Computed values

rev-vdW-DF2 predicts that solid Nb(acac)(OMe)4 (molecular crystal, space group Pbca, 8 formula units per primitive cell, hypothetical packing copied from the Ta analogue) has a mean distance between bonded niobium and oxygen atoms of 1.992 angstrom, a closest intermolecular C···H contact of 2.63 angstrom, an intermolecular d<sub>min</sub>(H···H) of 2.15 angstrom, a closest intermolecular O···H contact of 2.54 angstrom and a closest intermolecular Nb···C contact of 4.20 angstrom.